Calculated properties

compound  case  functional  remark  E$_B$(Hf 4f7/2) (adsorbate-free surface E$_{vac}$ = 0, calibrated to one experimental line) [eV]
HfO$_2$(-111) (monoclinic, clean surface)  surface Hf atom (bonded to 6 O, and to O of the adsorbate; 1.1 Å below the adsorbate-free surface's top heavy atom; one of 3 alike) beside intact adsorbed W(CO)6, areal coverage of 0.76 per square nanometer  r²SCAN ΔSCF on r²SCAN+rVV10 geometries  its lab check passed, but had no case like this; its calibration, in a metal, may not carry over; less sure for a transition metal in a compound  21.75